Within PBEsol ΔSCF on r2SCAN+rVV10 geometries, an O atom (in C9H21O3Ti; bonded to C and Ti, and to Hf of the surface; one of 2 alike) of the adsorbed product of the step O-H* + Ti(OiPr)4 → O-Ti(OiPr)3* + iPrOH on hydroxylated monoclinic HfO2(-111), with 2.3 terminal OH and 2.3 bridging OH per nm² (coverage 0.76 per nm²) (remark: its lab check passed, but had no case like this; the product may have lower forms) is found to have a core-level O 1s binding energy (from the vacuum level of the adsorbate-free surface, calibrated to one measured line) of 536.53 eV and a core-level O 1s binding-energy shift (relative to the substrate's own line) of 1.18 eV.
Within r2SCAN ΔSCF on r2SCAN+rVV10 geometries, a surface O atom (bonded to 2 Si, and to Mg of the adsorbate; 1.7 Å below the adsorbate-free surface's top heavy atom) beside the adsorbed product of the step Mg-O-H* + HfCl4 → Mg-O-HfCl3* + HCl (earlier: MgCp2 binds at O-H and loses Cp as CpH, then H2O replaces the grafted group's Cp with OH, releasing CpH) on α-cristobalite SiO2(101) with 4.9 single silanols per nm² (coverage 0.61 per nm²) (remark: its lab check passed, but had no case like this; the product may have lower forms) is found to have a core-level O 1s binding energy (from the vacuum level of the adsorbate-free surface, calibrated to one measured line) of 538.74 eV, a core-level O 1s binding-energy shift (relative to the substrate's own line) of 0.77 eV, an initial-state part of the O 1s shift (relative to the substrate's own line) of 0.87 eV and a final-state (screening) part of the O 1s shift (relative to the substrate's own line) of -0.10 eV.
An O atom (bonded to H and C; donating an H bond to F) of intact adsorbed acetic acid on amorphous Al2O3 with 7.2 F per nm² (coverage 0.90 per nm²) was studied in r2SCAN ΔSCF on r2SCAN+rVV10 geometries (remark: its lab check passed, but had no case like this; one small patch, and a learned potential made the glass; the surface is metastable, as it has a lower form), where its core-level O 1s binding energy (from the vacuum level of the adsorbate-free surface, calibrated to one measured line) equals 541.16 eV, its core-level O 1s binding-energy shift (relative to the substrate's own line) equals 3.44 eV, its initial-state part of the O 1s shift (relative to the substrate's own line) equals 2.36 eV and its final-state (screening) part of the O 1s shift (relative to the substrate's own line) equals 1.08 eV.